Compound; Space group; Theory; Bulk modulus B [GPa]
YbNiH3; Pm-3m; DFT (r2SCAN); 115